When U4N4ICl3 (space group I4mm, No. 107) is calculated with GGA-PBEsol (remark: doubtful: the cell and its end members may not have kept one structure), the enthalpy of mixing ΔH_mix from the P4/nmm end members UNCl and UNI is 12.01 meV per atom.